## a regular Si-O bond near the interface of SiO2 on Si(001), 0.7 Å into the amorphous SiO2 from interface 1, total charge 0, reaction: among the atoms of Si-O + H2O, a step that breaks O-H and forms Si-O and O-H
r2SCAN meta-GGA results
remark: one path at one site in one model; a more direct path may be much lower; the reactants have a lower arrangement; only H's modes are counted; not checked against measurements
zero-point correction to the forward barrier (with hydrogen): -0.130 eV
zero-point correction to the forward barrier (with deuterium): -0.092 eV
zero-point correction to the reverse barrier (with hydrogen): -0.125 eV
zero-point correction to the reverse barrier (with deuterium): -0.089 eV
zero-point correction to the reaction energy (with hydrogen): -0.005 eV
zero-point correction to the reaction energy (with deuterium): -0.004 eV

## missing O atom near the interface of amorphous HfO2 with amorphous SiO2, 5.5 Å into the amorphous HfO2 from interface 1, total charge +2, reaction: H in the O vacancy + H on a nearby anion → the vacancy + H2
r2SCAN meta-GGA results
remark: one path at one site in one model; the products have a lower arrangement; only H's modes are counted; not checked against measurements
zero-point correction to the forward barrier (with hydrogen): -0.108 eV
zero-point correction to the forward barrier (with deuterium): -0.077 eV
zero-point correction to the reverse barrier (with hydrogen): -0.021 eV
zero-point correction to the reverse barrier (with deuterium): -0.015 eV
zero-point correction to the reaction energy (with hydrogen): -0.088 eV
zero-point correction to the reaction energy (with deuterium): -0.062 eV

## near-interface dangling-bond defect on a C atom bonded to three Si atoms, in SiO2 on the polar (0001)/(000-1) surfaces of 4H-SiC, 0.8 Å into the 4H-SiC from interface 2, the C face, (000-1), of 4H-SiC against SiO2, total charge 0, reaction: C• + H2O → C-OH + H
r2SCAN meta-GGA results
remark: one path at one site in one model; only H's modes are counted; not checked against measurements
zero-point correction to the forward barrier (with hydrogen): -0.245 eV
zero-point correction to the forward barrier (with deuterium): -0.173 eV
zero-point correction to the reverse barrier (with hydrogen): 0.028 eV
zero-point correction to the reverse barrier (with deuterium): 0.020 eV
zero-point correction to the reaction energy (with hydrogen): -0.273 eV
zero-point correction to the reaction energy (with deuterium): -0.193 eV

## an O vacancy near the interface of amorphous ZrO2 on amorphous SiO2, 1.5 Å into the amorphous SiO2 from interface 1, total charge +1, reaction: H in the O vacancy → the vacancy + H on a nearby anion
r2SCAN meta-GGA results
remark: one path at one site in one model; may include a change elsewhere in the stack; only H's modes are counted; not checked against measurements
zero-point correction to the forward barrier (with hydrogen): -0.075 eV
zero-point correction to the forward barrier (with deuterium): -0.053 eV
zero-point correction to the reverse barrier (with hydrogen): -0.145 eV
zero-point correction to the reverse barrier (with deuterium): -0.103 eV
zero-point correction to the reaction energy (with hydrogen): 0.070 eV
zero-point correction to the reaction energy (with deuterium): 0.049 eV

## missing O atom near the interface of amorphous Al2O3 with amorphous InGaZnO4, 0.2 Å into the amorphous InGaZnO4 from interface 1, total charge 0, reaction: the O vacancy + H2 → 2 H on its cations
r2SCAN meta-GGA results
remark: one path at one site in one model; more than one step, with one saddle converged; only H's modes are counted, with one too many at the saddle; not checked against measurements
zero-point correction to the forward barrier (with hydrogen): -0.092 eV
zero-point correction to the forward barrier (with deuterium): -0.065 eV
zero-point correction to the reverse barrier (with hydrogen): -0.103 eV
zero-point correction to the reverse barrier (with deuterium): -0.073 eV
zero-point correction to the reaction energy (with hydrogen): 0.011 eV
zero-point correction to the reaction energy (with deuterium): 0.007 eV

## Si2N2O on Si(001), Si dangling bond (backed by three Si, a centre of the Pb family) near the interface, 0.8 Å into the Si from interface 1, total charge -1, reaction: Si-H + H in a bond of the channel → bare Si + H2
r2SCAN meta-GGA results
remark: one path at one site in one model; the bonds that change differ from those named; only H's modes are counted; the same calculation in HSE06 missed its lab check
zero-point correction to the forward barrier (with hydrogen): -0.101 eV
zero-point correction to the forward barrier (with deuterium): -0.072 eV
zero-point correction to the reverse barrier (with hydrogen): -0.108 eV
zero-point correction to the reverse barrier (with deuterium): -0.077 eV
zero-point correction to the reaction energy (with hydrogen): 0.007 eV
zero-point correction to the reaction energy (with deuterium): 0.005 eV

## missing O atom near the interface of amorphous Al2O3 with amorphous InGa3Zn2O8, 1.7 Å into the amorphous InGa3Zn2O8 from interface 2, total charge +2, reaction: H in the O vacancy + H on a nearby anion → the vacancy + H2
r2SCAN meta-GGA results
remark: one path at one site in one model; may include a change elsewhere in the stack; the reactants have a lower arrangement; only H's modes are counted, with one too many at the saddle; not checked against measurements
zero-point correction to the forward barrier (with hydrogen): 0.005 eV
zero-point correction to the forward barrier (with deuterium): 0.004 eV
zero-point correction to the reverse barrier (with hydrogen): 0.107 eV
zero-point correction to the reverse barrier (with deuterium): 0.075 eV
zero-point correction to the reaction energy (with hydrogen): -0.101 eV
zero-point correction to the reaction energy (with deuterium): -0.072 eV

## dangling bond of N3≡Ga• type near the Si3N4 interface with both polar faces of GaN, 0.6 Å into the GaN from interface 1, the Ga face, (0001), of GaN against Si3N4, total charge 0, reaction: Ga• + H2O → Ga-OH + H
r2SCAN meta-GGA results
remark: one path at one site in one model; the bonds that change differ from those named; the released atom ends up bonded, not free; only H's modes are counted; not checked against measurements
zero-point correction to the forward barrier (with hydrogen): -0.245 eV
zero-point correction to the forward barrier (with deuterium): -0.173 eV
zero-point correction to the reverse barrier (with hydrogen): -0.216 eV
zero-point correction to the reverse barrier (with deuterium): -0.153 eV
zero-point correction to the reaction energy (with hydrogen): -0.029 eV
zero-point correction to the reaction energy (with deuterium): -0.021 eV

## oxygen atom at a regular site near the amorphous SiO2/amorphous InGaZnO4 interface, 0.8 Å into the amorphous InGaZnO4 from interface 1, total charge +1, reaction: O-H → H on another O, sought towards the channel's middle
r2SCAN meta-GGA results
remark: one path at one site in one model; may include a change elsewhere in the stack; only H's modes are counted, with one too many at the saddle; not checked against measurements
zero-point correction to the forward barrier (with hydrogen): -0.069 eV
zero-point correction to the forward barrier (with deuterium): -0.049 eV
zero-point correction to the reverse barrier (with hydrogen): -0.087 eV
zero-point correction to the reverse barrier (with deuterium): -0.062 eV
zero-point correction to the reaction energy (with hydrogen): 0.019 eV
zero-point correction to the reaction energy (with deuterium): 0.013 eV

## a regular O atom near the interface of amorphous Al2O3 on ZnO(11-20), 5.3 Å into the amorphous Al2O3 from interface 1, total charge +1, reaction: O-H → H on another O, sought towards the channel's middle
r2SCAN meta-GGA results
remark: one path at one site in one model; may include a change elsewhere in the stack; only H's modes are counted; not checked against measurements
zero-point correction to the forward barrier (with hydrogen): -0.139 eV
zero-point correction to the forward barrier (with deuterium): -0.098 eV
zero-point correction to the reverse barrier (with hydrogen): -0.136 eV
zero-point correction to the reverse barrier (with deuterium): -0.096 eV
zero-point correction to the reaction energy (with hydrogen): -0.003 eV
zero-point correction to the reaction energy (with deuterium): -0.002 eV